The band of the scissor of SiH2 bonded to two Si (one mode per cell) at the reacting site after the step Si2H6(g) → Si2H5* + H* (at the two atoms of one dimer (bare Si and bare Si)) on Si(001)-2×1 with all other surface sites capped by H (cell area 2.4 nm²) was studied in DFT (PBEsol) (remark: not checked against measurements; the product may have lower forms), where its I$_{IR}$ per cell (E ⊥ surface) equals 8.0 km/mol.

The band of the Si-O stretch of O bonded to Ru and Si (mixed with the motion of the slab's own bonds; one mode per cell) at the reacting site after the step O-H* + RuCp2 → O-Ru(C5H5)* + CpH on OH-terminated α-cristobalite SiO$_2$(101) with 4.9 single Si-OH groups per nm² (cell area 1.6 nm²) was studied in DFT (PBEsol) (remark: not checked against measurements; the product may have lower forms; rough, from few k-points), where its in-plane IR intensity per cell (x + y) equals 46 km/mol.